| formula | functional | calculated least direct gap [eV] |
|---|---|---|
| α-sodium tetraborate | revPBE+D3 | 4.97 |